Relaxed structures from a DFT study of a C vacancy near the interface of nitrided SiO2 on the polar faces of 4H-SiC

They can include metastable forms and reference structures, such as a clean host or a free molecule. Learned potentials proposed many of the starting structures, and made any amorphous part.

A periodic cell (C82H3N13O62Si122, charge -2), relaxed in r2SCAN:
282
Lattice="11.0972 0 0 -0.4268 11.089 0 -0.4669 -0.38 26.8402" pbc="T T T"
C 7.972 0.711 0.532
C 2.013 2.071 0.705
C 3.275 7.3 0.693
C 0.196 7.961 0.683
C 10.116 2.951 0.787
C 6.326 6.53 0.757
N 4.991 1.389 0.909
C 1.203 5.074 0.851
N 8.36 8.796 0.877
N 5.392 9.575 0.856
N 2.437 10.26 0.927
N 10.529 10.981 0.882
N 7.08 3.622 0.959
N 4.18 4.299 0.961
N 9.237 5.838 0.995
Si 9.714 1.144 1.303
Si 6.666 1.915 1.346
Si 5.013 7.865 1.29
Si 1.982 8.563 1.332
Si 10.031 9.3 1.294
Si 7.089 10.015 1.256
Si 1.563 0.334 1.357
Si 3.746 2.602 1.36
Si 0.751 3.348 1.418
Si 8.762 4.149 1.429
Si 5.828 4.79 1.437
Si 2.931 5.528 1.427
Si 8.035 7.088 1.408
Si 4.126 10.768 1.359
Si -0.171 6.263 1.465
C 1.562 0.391 3.233
C 9.664 1.143 3.194
C 6.696 1.868 3.229
C 3.701 2.606 3.245
C 4.979 7.786 3.198
C 1.98 8.508 3.219
C 10.109 9.249 3.197
C 7.113 10.039 3.177
C 4.129 10.744 3.237
C 0.734 3.352 3.273
C 8.817 4.1 3.288
C 5.842 4.842 3.296
C 2.87 5.577 3.287
C -0.133 6.3 3.307
C 7.965 7.068 3.274
Si 8.821 10.497 3.845
Si 6.263 0.152 3.879
Si 3.276 0.884 3.882
Si 0.279 1.623 3.865
Si 8.392 2.364 3.886
Si 5.415 3.102 3.898
Si 2.441 3.842 3.912
Si 10.534 4.574 3.92
Si 7.543 5.339 3.926
Si 4.569 6.075 3.913
Si 1.577 6.798 3.911
Si 9.676 7.548 3.907
Si 6.685 8.309 3.869
Si 3.695 9.02 3.87
Si 0.705 9.748 3.866
C 0.271 1.632 5.73
C 0.707 9.747 5.746
C 8.818 10.488 5.744
C 6.262 0.15 5.771
C 3.277 0.891 5.758
C 8.397 2.361 5.769
C 5.426 3.107 5.776
C 2.437 3.849 5.786
C 10.535 4.581 5.788
C 7.545 5.334 5.8
C 4.567 6.077 5.795
C 1.573 6.803 5.79
C 9.673 7.543 5.783
C 6.678 8.293 5.771
C 3.693 9.019 5.77
Si 1.552 0.398 6.347
Si 9.677 1.12 6.387
Si 6.696 1.87 6.421
Si 3.721 2.613 6.406
Si 0.722 3.345 6.4
Si 8.824 4.09 6.41
Si 5.84 4.835 6.431
Si 2.86 5.578 6.428
Si -0.141 6.312 6.417
Si 7.965 7.059 6.427
Si 4.974 7.801 6.433
Si 1.986 8.531 6.428
Si 10.103 9.264 6.409
Si 7.11 10.011 6.417
Si 4.121 10.749 6.419
C 1.531 0.418 8.166
C 9.679 1.108 8.253
C 6.704 1.871 8.302
C 3.739 2.62 8.265
C 0.729 3.347 8.265
C 8.825 4.089 8.274
C 5.84 4.834 8.313
C 2.864 5.583 8.301
C -0.145 6.309 8.285
C 7.966 7.051 8.312
C 4.968 7.8 8.319
C 1.975 8.533 8.308
C 10.102 9.256 8.286
C 7.103 10.004 8.306
C 4.116 10.757 8.299
Si -0.116 -0.108 8.92
Si 7.988 0.636 8.943
Si 2.039 2.084 8.865
Si 10.1 2.832 8.866
Si 7.129 3.599 8.943
Si 1.151 5.09 8.901
Si 9.258 5.805 8.939
Si 2.348 10.313 8.921
Si 4.995 1.384 8.957
Si 4.13 4.338 8.958
Si 6.252 6.565 8.956
Si 3.251 7.319 8.979
Si 0.275 8.023 8.968
Si 8.397 8.783 8.95
Si 5.376 9.528 8.97
C 2.115 1.981 10.692
C 10.118 2.806 10.71
C 8.033 0.629 10.836
C 5.063 1.43 10.846
C 7.158 3.609 10.832
C 1.163 5.057 10.757
C 9.255 5.778 10.833
C 6.248 6.566 10.848
C 8.386 8.777 10.842
C -0.447 10.921 10.787
C 4.14 4.347 10.864
C 3.223 7.337 10.884
C 0.216 7.944 10.868
C 5.34 9.536 10.872
Si 2.12 -0.144 11.13
Si 0.795 3.225 11.148
Si 9.82 1.087 11.428
Si 8.889 4.039 11.433
Si 7.979 7.043 11.442
Si 6.748 1.881 11.454
Si 3.701 2.583 11.466
Si 5.862 4.827 11.477
Si 2.826 5.563 11.494
Si -0.132 6.228 11.492
Si 4.942 7.79 11.504
Si 10.125 9.274 11.472
Si 7.093 10.014 11.466
Si 1.85 8.561 11.584
Si 4.063 10.857 11.559
C 0.775 3.265 12.875
C 9.772 1.139 13.329
C 6.721 1.871 13.331
C 8.006 7.038 13.311
C 3.708 2.581 13.402
C 8.925 4.027 13.35
C 5.913 4.82 13.39
C 2.833 5.487 13.433
C -0.123 6.214 13.448
C 4.968 7.72 13.428
C 10.136 9.286 13.407
C 7.13 9.999 13.359
C 1.953 8.439 13.475
C 4.168 10.712 13.465
C 1.619 0.378 13.806
Si 0.429 1.768 13.922
Si 8.458 2.33 13.915
Si 2.234 3.708 13.896
Si -0.341 4.337 13.887
Si 7.675 5.303 13.916
Si 8.844 10.531 13.944
Si 6.285 0.147 13.986
Si 5.443 3.11 13.988
Si 4.558 5.956 14.044
Si 9.694 7.557 13.961
Si 6.705 8.252 13.973
Si 3.679 8.973 13.976
Si 3.329 0.863 14.12
Si 1.567 6.691 14.11
Si 0.735 9.748 14.157
C 0.746 3.315 15.195
O 7.94 5.409 15.545
H 6.722 8.239 15.457
O 8.472 2.183 15.567
O 3.498 8.877 15.612
O 8.615 10.715 15.596
N 6.386 0.417 15.738
O 3.73 1.003 15.74
O 4.569 5.682 15.699
N 9.52 7.713 15.691
N 5.45 3.117 15.764
N 1.625 6.704 15.909
N 0.736 9.336 15.917
Si 8.01 0.752 16.198
Si 5.159 1.485 16.332
H 0.727 3.321 16.285
Si 2.135 8.351 16.319
Si 8.987 6.261 16.433
Si 5.024 4.492 16.719
Si -0.619 8.692 16.749
O 10.335 5.369 16.755
Si 0.599 6.176 17.205
O 8.02 0.875 17.789
O 3.911 3.918 17.811
O 6.103 5.161 17.75
O 8.231 6.725 17.764
O 0.004 7.59 17.793
O 2.607 8.3 17.857
O 9.73 9.601 17.882
O 5.035 1.562 17.965
Si 6.875 6.339 18.524
O 1.152 5.584 18.648
Si 4.026 2.588 18.738
O 5.975 7.681 18.681
O 0.298 0.594 18.806
O 2.565 1.922 18.93
Si 10.011 10.431 19.224
Si 7.656 0.39 19.269
O 6.06 10.343 19.314
Si 2.487 8.796 19.363
O 2.081 10.36 19.359
Si 1.748 0.689 19.529
Si 5.557 8.842 19.726
O 9.027 -0.229 19.832
O 7.418 5.822 19.957
Si 0.677 6.35 20.03
O 3.971 8.772 20.007
O 7.407 1.73 20.143
O 10.133 6.218 20.145
O 1.456 7.795 20.135
O 4.59 2.85 20.23
O -0.374 9.778 20.573
Si 8.791 5.526 20.758
O 8.914 3.896 20.87
O 1.44 0.838 21.135
O 6.255 8.452 21.129
Si 7.908 2.709 21.34
O 1.171 5.617 21.404
Si 5.108 2.629 21.735
Si 0.216 10.669 21.813
O 6.537 3.381 21.91
O 5.409 1.08 22.135
O 8.559 6.132 22.232
O 7.597 10.429 22.176
O 8.644 1.842 22.502
Si 6.603 9.208 22.494
O 10.534 0.066 22.755
O 3.976 3.131 22.763
O 1.259 9.908 22.797
Si 8.979 0.337 23.001
Si 1.273 5.78 22.999
O 5.293 9.811 23.219
O 2.322 6.929 23.437
Si 5.271 0.24 23.512
Si 7.713 6.611 23.497
O 7.315 8.164 23.458
O 1.817 4.381 23.575
O 6.383 5.703 23.666
O -0.119 6.133 23.732
O 3.715 0.23 23.87
Si 3.175 3.668 24.048
Si 2.028 10.366 24.155
O 8.639 0.021 24.572
O 6.147 0.862 24.746
O 4.572 7.324 24.66
O 4.189 4.687 24.788
Si 5.282 5.873 24.828
O 8.618 6.544 24.814
Si 2.976 7.529 24.78
O 2.563 9.065 24.925
O 1.492 0.141 25.112
O 2.642 2.531 25.065
Si 10.109 6.058 25.097
O -0.065 2.17 25.196
O 8.258 2.373 25.334
O 9.963 4.473 25.446
Si 7.599 0.867 25.506
Si 1.409 1.66 25.68
Si 9.721 2.917 25.816
O 2.526 6.708 26.11
O -0.298 7.157 26.108
O 6.114 5.895 26.201
H 0.787 4.706 26.601

A periodic cell (C82H3N13O62Si122, charge -1, net moment 1 μB), relaxed in r2SCAN:
282
Lattice="11.0972 0 0 -0.4268 11.089 0 -0.4669 -0.38 26.8402" pbc="T T T"
C 7.996 0.711 0.541
C 2.037 2.069 0.714
C 3.298 7.298 0.696
C 0.22 7.958 0.689
C 10.14 2.949 0.797
C 6.351 6.527 0.758
N 5.017 1.389 0.919
C 1.227 5.069 0.863
N 8.388 8.794 0.882
N 5.417 9.575 0.862
N 2.461 10.259 0.936
N 10.555 10.98 0.894
N 7.107 3.622 0.966
N 4.205 4.297 0.969
N 9.263 5.835 1.004
Si 9.741 1.144 1.31
Si 5.038 7.864 1.286
Si 2.006 8.561 1.335
Si 10.058 9.298 1.3
Si 7.116 10.014 1.255
Si 1.588 0.333 1.364
Si 6.692 1.916 1.351
Si 3.77 2.6 1.364
Si 0.775 3.343 1.429
Si 8.789 4.148 1.435
Si 5.854 4.788 1.44
Si 2.956 5.525 1.431
Si 8.061 7.086 1.407
Si 4.151 10.768 1.362
Si -0.146 6.26 1.472
C 1.59 0.388 3.246
C 9.696 1.143 3.209
C 6.725 1.87 3.235
C 5.006 7.783 3.198
C 2.005 8.507 3.227
C 10.138 9.248 3.208
C 7.144 10.037 3.178
C 4.157 10.745 3.243
C 3.725 2.604 3.255
C 0.759 3.345 3.291
C 8.845 4.099 3.298
C 5.868 4.84 3.302
C 2.895 5.575 3.294
C -0.107 6.297 3.318
C 7.992 7.067 3.279
Si 8.852 10.496 3.848
Si 6.296 0.153 3.87
Si 3.3 0.882 3.89
Si 0.313 1.616 3.887
Si 8.422 2.363 3.891
Si 5.439 3.1 3.901
Si 2.466 3.841 3.919
Si 10.562 4.571 3.929
Si 7.569 5.338 3.927
Si 4.594 6.074 3.911
Si 1.604 6.797 3.914
Si 9.703 7.548 3.911
Si 6.711 8.308 3.864
Si 3.722 9.017 3.865
Si 0.735 9.748 3.877
C 6.304 0.153 5.756
C 3.306 0.888 5.774
C 0.316 1.617 5.771
C 8.432 2.361 5.779
C 5.447 3.104 5.786
C 2.461 3.849 5.799
C 10.565 4.578 5.805
C 7.57 5.333 5.805
C 4.591 6.075 5.796
C 1.6 6.804 5.798
C 9.7 7.545 5.794
C 6.706 8.293 5.769
C 3.724 9.017 5.765
C 0.739 9.746 5.767
C 8.853 10.488 5.75
Si 1.601 0.378 6.399
Si 9.71 1.117 6.397
Si 6.727 1.87 6.41
Si 3.74 2.611 6.414
Si 0.753 3.34 6.418
Si 8.85 4.092 6.412
Si 5.862 4.835 6.428
Si 2.885 5.58 6.429
Si -0.113 6.314 6.42
Si 7.99 7.06 6.425
Si 5.001 7.798 6.423
Si 2.02 8.532 6.431
Si 10.133 9.266 6.417
Si 7.144 10.011 6.403
Si 4.168 10.748 6.389
C 4.198 10.762 8.246
C 1.605 0.374 8.262
C 9.715 1.105 8.273
C 6.735 1.88 8.295
C 3.746 2.617 8.287
C 0.756 3.338 8.297
C 8.845 4.096 8.282
C 5.855 4.835 8.314
C 2.884 5.585 8.309
C -0.121 6.317 8.293
C 7.986 7.053 8.315
C 4.993 7.796 8.311
C 2.014 8.533 8.316
C 10.132 9.264 8.306
C 7.144 10.005 8.295
Si -0.08 -0.108 8.945
Si 8.008 0.638 8.933
Si 5.025 1.388 8.923
Si 2.056 2.062 8.908
Si 10.112 2.838 8.873
Si 7.145 3.607 8.938
Si 1.171 5.097 8.904
Si 9.277 5.813 8.94
Si 8.421 8.783 8.943
Si 5.427 9.521 8.934
Si 4.145 4.343 8.956
Si 6.269 6.565 8.95
Si 3.275 7.321 8.978
Si 0.306 8.033 8.965
Si 2.513 10.277 8.969
C 10.099 2.824 10.721
C -0.066 -0.132 10.842
C 8.008 0.639 10.83
C 5.029 1.425 10.814
C 2.076 1.966 10.764
C 7.144 3.614 10.831
C 1.162 5.079 10.765
C 9.256 5.795 10.841
C 6.244 6.569 10.847
C 8.381 8.785 10.838
C 5.362 9.527 10.835
C 4.127 4.361 10.866
C 3.214 7.38 10.889
C 0.219 7.982 10.87
Si 0.762 3.269 11.162
Si 9.752 1.124 11.44
Si 6.719 1.886 11.438
Si 8.871 4.058 11.44
Si 7.971 7.051 11.443
Si 4.038 10.816 11.398
Si 3.698 2.6 11.464
Si 5.854 4.836 11.479
Si 2.818 5.592 11.503
Si -0.133 6.252 11.499
Si 4.943 7.798 11.497
Si 10.094 9.272 11.482
Si 7.087 10.019 11.452
Si 1.738 0.111 11.568
Si 1.824 8.633 11.589
C 0.742 3.302 12.886
C 9.73 1.157 13.339
C 6.684 1.881 13.311
C 7.987 7.053 13.312
C 7.099 10.009 13.341
C 3.688 2.602 13.382
C 8.899 4.04 13.362
C 5.897 4.832 13.397
C 2.817 5.502 13.443
C 4.951 7.732 13.425
C 10.103 9.299 13.408
C 4.114 10.708 13.35
C -0.139 6.234 13.46
C 1.934 8.452 13.466
C 1.585 0.391 13.583
Si 6.237 0.153 13.933
Si 0.37 1.813 13.915
Si 8.41 2.346 13.924
Si 2.214 3.726 13.898
Si -0.373 4.363 13.905
Si 7.656 5.321 13.927
Si 8.798 10.544 13.947
Si 3.324 0.877 14.031
Si 5.419 3.124 13.988
Si 9.668 7.569 13.971
Si 6.684 8.266 13.973
Si 3.66 8.984 13.952
Si 4.544 5.967 14.056
Si 1.553 6.71 14.119
Si 0.702 9.734 14.134
C 0.73 3.303 15.206
H 6.707 8.264 15.456
O 8.395 2.181 15.569
O 7.94 5.434 15.55
O 3.48 8.94 15.588
O 8.55 10.722 15.59
N 6.301 0.407 15.69
O 3.647 0.976 15.66
O 4.556 5.687 15.705
N 9.503 7.748 15.692
N 5.386 3.107 15.758
N 1.618 6.763 15.906
N 0.718 9.406 15.887
Si 7.922 0.745 16.188
Si 5.07 1.468 16.298
H 0.712 3.289 16.296
Si 2.125 8.412 16.314
Si 8.979 6.294 16.444
Si 5.008 4.494 16.73
O 10.341 5.414 16.743
Si 10.459 8.742 16.739
Si 0.596 6.229 17.21
O 6.108 5.162 17.737
O 7.917 0.858 17.773
O 3.905 3.927 17.828
O 8.216 6.751 17.769
O 0.004 7.65 17.774
O 2.587 8.384 17.848
O 4.93 1.524 17.923
O 9.719 9.65 17.865
Si 6.865 6.34 18.534
O 1.153 5.631 18.64
Si 3.996 2.587 18.745
O 5.953 7.672 18.701
O 0.285 0.621 18.812
O 2.518 1.969 18.952
Si 9.998 10.46 19.227
Si 7.618 0.389 19.276
O 6.033 10.335 19.339
Si 2.468 8.835 19.374
O 2.077 10.404 19.387
Si 1.723 0.723 19.556
O 9.006 -0.209 19.812
Si 5.535 8.832 19.751
O 7.421 5.813 19.955
Si 0.675 6.369 20.04
O 3.948 8.77 20.015
O 7.389 1.74 20.134
O 10.132 6.218 20.137
O 1.432 7.826 20.124
O 4.605 2.813 20.221
O -0.39 9.803 20.572
Si 8.794 5.521 20.76
O 8.917 3.891 20.867
O 1.409 0.865 21.157
O 6.229 8.44 21.153
Si 7.903 2.71 21.337
O 1.181 5.638 21.404
Si 5.114 2.621 21.736
Si 0.205 10.679 21.826
O 6.535 3.39 21.902
O 5.43 1.079 22.151
O 8.57 6.132 22.231
O 7.602 10.415 22.163
O 8.633 1.833 22.494
Si 6.605 9.202 22.51
O 10.526 0.06 22.774
O 3.974 3.127 22.751
O 1.261 9.916 22.794
Si 8.967 0.329 22.999
Si 1.287 5.783 23.003
O 5.311 9.816 23.251
O 2.343 6.924 23.441
Si 5.282 0.246 23.532
Si 7.728 6.607 23.503
O 7.33 8.16 23.465
O 1.825 4.378 23.568
O 6.397 5.699 23.669
O -0.104 6.138 23.735
O 3.72 0.231 23.868
Si 3.183 3.666 24.042
Si 2.036 10.365 24.154
O 8.621 0.013 24.567
O 4.59 7.321 24.674
O 6.145 0.878 24.77
O 4.201 4.683 24.781
Si 5.296 5.866 24.83
O 8.634 6.536 24.819
Si 2.994 7.528 24.784
O 2.575 9.063 24.92
O 1.506 0.136 25.122
O 2.656 2.531 25.067
Si 10.127 6.057 25.102
O -0.046 2.165 25.205
O 8.28 2.371 25.342
Si 7.606 0.871 25.513
O 9.988 4.472 25.456
Si 1.429 1.656 25.684
Si 9.742 2.915 25.822
O 2.539 6.709 26.117
O -0.281 7.154 26.117
O 6.131 5.879 26.205
H 0.805 4.696 26.613

A periodic cell (C82H3N13O62Si122, charge -1, net moment 1 μB), relaxed in r2SCAN:
282
Lattice="11.0972 0 0 -0.4268 11.089 0 -0.4669 -0.38 26.8402" pbc="T T T"
C 8.006 0.705 0.539
C 2.045 2.061 0.712
C 3.306 7.291 0.693
C 0.228 7.951 0.688
C 10.148 2.942 0.796
C 6.36 6.52 0.754
N 5.027 1.383 0.915
C 1.235 5.061 0.863
N 8.4 8.787 0.879
N 5.428 9.568 0.857
N 2.471 10.252 0.934
N 10.564 10.972 0.894
N 7.118 3.616 0.962
N 4.215 4.29 0.966
N 9.274 5.827 1.002
Si 9.75 1.136 1.31
Si 6.703 1.91 1.347
Si 5.048 7.856 1.281
Si 2.015 8.554 1.333
Si 10.069 9.291 1.301
Si 7.128 10.007 1.251
Si 1.597 0.325 1.363
Si 3.78 2.594 1.361
Si 0.783 3.335 1.428
Si 8.798 4.14 1.434
Si 5.864 4.781 1.437
Si 2.964 5.518 1.428
Si 8.072 7.079 1.404
Si 4.161 10.762 1.358
Si -0.136 6.253 1.472
C 1.601 0.38 3.246
C 9.708 1.136 3.211
C 6.737 1.865 3.23
C 5.017 7.775 3.191
C 2.014 8.5 3.225
C 10.151 9.241 3.21
C 7.158 10.029 3.172
C 4.169 10.737 3.238
C 3.735 2.597 3.251
C 0.767 3.337 3.291
C 8.855 4.092 3.298
C 5.879 4.832 3.298
C 2.904 5.568 3.291
C -0.096 6.291 3.319
C 8.004 7.06 3.276
Si 8.864 10.489 3.848
Si 6.311 0.146 3.86
Si 3.311 0.875 3.885
Si 0.325 1.607 3.891
Si 8.433 2.357 3.891
Si 5.449 3.092 3.897
Si 2.475 3.833 3.915
Si 10.571 4.565 3.929
Si 7.579 5.332 3.925
Si 4.604 6.065 3.906
Si 1.615 6.792 3.915
Si 9.714 7.542 3.912
Si 6.722 8.3 3.858
Si 3.734 9.008 3.858
Si 0.748 9.742 3.881
C 6.325 0.146 5.739
C 3.32 0.879 5.768
C 0.331 1.607 5.779
C 8.444 2.355 5.781
C 5.456 3.095 5.782
C 2.468 3.839 5.794
C 10.573 4.575 5.805
C 7.58 5.327 5.802
C 4.6 6.064 5.788
C 1.613 6.799 5.801
C 9.713 7.541 5.796
C 6.718 8.284 5.763
C 3.74 9.007 5.754
C 0.756 9.74 5.776
C 8.867 10.481 5.752
Si 1.621 0.37 6.413
Si 9.722 1.109 6.402
Si 6.737 1.861 6.407
Si 3.747 2.602 6.41
Si 0.759 3.336 6.416
Si 8.858 4.088 6.412
Si 5.871 4.825 6.423
Si 2.895 5.567 6.423
Si -0.101 6.312 6.422
Si 8.001 7.054 6.422
Si 5.014 7.786 6.414
Si 2.042 8.527 6.436
Si 10.148 9.263 6.422
Si 7.156 10.002 6.399
Si 4.193 10.739 6.362
C 4.24 10.751 8.198
C 1.638 0.364 8.291
C 9.726 1.098 8.282
C 6.739 1.87 8.293
C 3.747 2.606 8.281
C 0.754 3.338 8.293
C 8.848 4.095 8.283
C 5.862 4.824 8.308
C 2.892 5.565 8.301
C -0.108 6.322 8.298
C 7.999 7.049 8.312
C 5.007 7.777 8.299
C 2.047 8.53 8.332
C 10.151 9.265 8.316
C 7.158 9.993 8.29
Si 8.009 0.626 8.931
Si 5.021 1.367 8.915
Si 2.053 2.074 8.909
Si 10.111 2.837 8.873
Si 7.146 3.595 8.934
Si 1.177 5.095 8.903
Si 9.287 5.812 8.94
Si 6.283 6.552 8.945
Si 8.435 8.778 8.945
Si 5.438 9.501 8.926
Si -0.056 -0.108 8.956
Si 4.154 4.325 8.953
Si 3.299 7.287 8.972
Si 0.334 8.042 8.968
Si 2.598 10.276 8.96
C 10.078 2.828 10.722
C 7.987 0.623 10.824
C 4.943 1.341 10.799
C 2.03 2.071 10.766
C 7.121 3.583 10.827
C 1.155 5.099 10.767
C 9.268 5.801 10.842
C 6.266 6.547 10.842
C 8.396 8.788 10.839
C 5.323 9.493 10.816
C -0.044 -0.111 10.865
C 4.138 4.325 10.862
C 3.264 7.259 10.878
C 0.286 8.031 10.878
Si 0.72 3.323 11.174
Si 3.757 10.675 11.296
Si 9.725 1.13 11.444
Si 6.656 1.839 11.423
Si 8.849 4.054 11.44
Si 7.979 7.05 11.441
Si 7.049 10.003 11.439
Si 3.693 2.585 11.458
Si 5.853 4.819 11.476
Si 2.831 5.535 11.503
Si -0.121 6.279 11.502
Si 4.962 7.766 11.485
Si 10.117 9.285 11.493
Si 1.673 0.379 11.646
Si 1.982 8.498 11.591
C 0.703 3.316 12.901
C 9.692 1.162 13.34
C 6.64 1.868 13.293
C 7.974 7.053 13.311
C 7.065 10.003 13.327
C 4.041 10.687 13.316
C 3.657 2.596 13.38
C 8.87 4.039 13.362
C 5.88 4.824 13.395
C 2.802 5.492 13.446
C 4.938 7.72 13.418
C 10.086 9.305 13.41
C -0.155 6.244 13.459
C 1.925 8.445 13.465
C 1.527 0.431 13.62
Si 6.175 0.137 13.895
Si 8.362 2.341 13.912
Si 2.186 3.726 13.905
Si -0.407 4.379 13.912
Si 7.634 5.323 13.928
Si 8.762 10.544 13.938
Si 3.293 0.87 14.03
Si 0.313 1.841 13.951
Si 5.39 3.115 13.981
Si 9.651 7.574 13.971
Si 6.665 8.262 13.967
Si 3.649 8.98 13.951
Si 4.531 5.961 14.056
Si 1.536 6.704 14.122
Si 0.684 9.738 14.127
C 0.692 3.328 15.222
H 6.693 8.26 15.45
O 8.34 2.169 15.556
O 7.922 5.441 15.55
O 3.482 8.91 15.59
O 8.511 10.714 15.579
N 6.251 0.388 15.661
O 3.608 0.972 15.66
O 4.545 5.681 15.705
N 9.491 7.754 15.691
N 5.36 3.096 15.751
N 1.603 6.752 15.907
N 0.719 9.399 15.876
Si 7.87 0.728 16.167
Si 5.037 1.455 16.288
H 0.674 3.317 16.312
Si 2.122 8.399 16.313
Si 8.956 6.305 16.446
Si 4.996 4.485 16.727
Si 10.457 8.745 16.732
O 10.314 5.422 16.754
Si 0.577 6.227 17.211
O 6.101 5.152 17.732
O 7.864 0.839 17.753
O 3.896 3.922 17.83
O 8.188 6.77 17.765
O -0.006 7.654 17.771
O 2.577 8.374 17.849
O 4.908 1.511 17.914
O 9.725 9.665 17.85
Si 6.845 6.335 18.534
O 1.139 5.629 18.638
Si 3.984 2.578 18.742
O 5.919 7.656 18.712
O 0.264 0.638 18.82
O 2.503 1.97 18.951
Si 9.984 10.467 19.221
Si 7.591 0.377 19.262
O 6.008 10.323 19.343
Si 2.447 8.832 19.372
O 2.05 10.4 19.371
Si 1.708 0.725 19.554
O 8.982 -0.22 19.79
Si 5.51 8.822 19.759
O 7.412 5.805 19.95
Si 0.663 6.364 20.04
O 3.922 8.771 20.025
O 7.375 1.731 20.121
O 10.121 6.21 20.132
O 1.41 7.825 20.123
O 4.598 2.795 20.217
O -0.406 9.81 20.568
Si 8.785 5.508 20.753
O 8.909 3.878 20.852
O 1.408 0.861 21.158
O 6.205 8.431 21.16
Si 7.895 2.698 21.323
O 1.174 5.632 21.401
Si 5.111 2.61 21.732
Si 0.199 10.677 21.824
O 6.53 3.383 21.892
O 5.433 1.071 22.154
O 8.567 6.112 22.228
O 7.607 10.397 22.151
O 8.624 1.821 22.479
Si 6.604 9.192 22.51
O 3.973 3.119 22.746
O 10.523 0.058 22.775
O 1.256 9.91 22.789
Si 8.961 0.32 22.991
Si 1.286 5.775 23.001
O 5.323 9.813 23.266
O 2.347 6.913 23.437
Si 5.284 0.242 23.537
Si 7.729 6.593 23.499
O 7.335 8.146 23.457
O 1.823 4.369 23.563
O 6.396 5.688 23.666
O -0.102 6.133 23.735
O 3.721 0.222 23.864
Si 3.182 3.658 24.038
Si 2.035 10.356 24.148
O 8.612 0.003 24.557
O 4.593 7.313 24.673
O 6.143 0.881 24.775
O 4.199 4.676 24.777
Si 5.297 5.857 24.828
O 8.635 6.523 24.816
Si 2.995 7.519 24.78
O 2.574 9.054 24.913
O 1.509 0.127 25.12
O 2.659 2.523 25.063
Si 10.129 6.049 25.102
O -0.041 2.156 25.203
O 8.288 2.363 25.338
Si 7.608 0.866 25.511
O 9.996 4.464 25.455
Si 1.433 1.647 25.683
Si 9.749 2.908 25.821
O 2.541 6.703 26.114
O -0.28 7.147 26.116
O 6.135 5.868 26.2
H 0.811 4.688 26.613
